| formula | symmetry | system | method | result |
|---|---|---|---|---|
| Co$_{2}$ZrScSi$_{2}$ | No. 189 | - | DFT-r2SCAN | largest atomic moment 1.48 μB; magnetisation 0.00 T; size of the spin polarisation at Fermi level 0.00 %; lead of parallel spins over the best other order -9 meV per magnetic atom |
| chalcopyrite ZnSnP2 | I-42d | (116) surface | r²SCAN+rVV10 | surface energy 1.05 J/m² |
| YBi(BO3)2 | R-3 | - | DFT-r2SCAN | bulk modulus 139 GPa |
| antifluorite lithium telluride | No. 225 | antimony on the tellurium site | r²SCAN+rVV10, against HSE06's band edges | defect's donor level, below the conduction-band bottom 2.78 eV; defect's acceptor level, above the valence-band top 1.12 eV; defect's deepest level, from the nearer band edge 1.12 eV; peak energy of the acceptor's emission 1.63 eV; defect's classical barrier to capture 1.54 eV |
| ScPt3 | P63/mmc | neutral Sc vacancy, Sc-rich | DFT-r2SCAN | formation energy 5.54 eV |
| TaCu$_{7}$AcBa$_{16}$Te$_{7}$O$_{48}$ | No. 83 | - | r²SCAN+U | formation energy -2.23 eV per atom |
| Sc$_{2}$TeS$_{2}$ | No. 71 | - | r²SCAN+rVV10 | shear modulus 34 GPa; Young's modulus 85 GPa |
| HgV2O6 | C2/m | - | r²SCAN+rVV10 | density 6.11 g/cm³; energy above competing phases 6 meV/atom; cohesive energy 5.17 eV/atom |
| Nb$_{3}$Lu$_{6}$C$_{8}$ | No. 162 | - | DFT-r2SCAN | density 9.98 g/cm³; energy above competing phases 34 meV/atom; cohesive energy 6.84 eV/atom; states at Fermi level 0.24 per eV per atom |
| HgFe$_{4}$Mn | No. 63 | - | DFT-r2SCAN | net magnetic moment 1.73 μB per atom |
| Mn$_{13}$Ge$_{2}$I$_{24}$(0001) surface | No. 147 | slab: large | the study of adsorption in HSE06 (starting from r²SCAN's structures) | adsorption energy of H by HSE06 -0.38 eV |
| InPt$_{2}$Li$_{2}$ | No. 166 | - | r²SCAN+rVV10 | density 11.24 g/cm³; energy above competing phases 73 meV/atom; cohesive energy 4.18 eV/atom; states at Fermi level 0.34 per eV per atom |
| Fe$_{4}$YP$_{12}$ | No. 204 | - | DFT-r2SCAN | volume 13.7 Å³ per atom |
| BaSrC4 | C2 | - | DFT-HSE06 | calculated least direct gap 3.50 eV; calculated band gap with spin-orbit coupling 3.31 eV |
| Cs$_{2}$ZnTe$_{2}$ | C2/m | - | DFT-HSE06 | calculated least direct gap 2.71 eV |
| Ga$_{2}$Pt$_{2}$Ba$_{5}$O$_{5}$ | No. 139 | - | DFT-r2SCAN | density 7.59 g/cm³; energy above competing phases 20 meV/atom; cohesive energy 5.11 eV/atom; states at Fermi level 0.12 per eV per atom |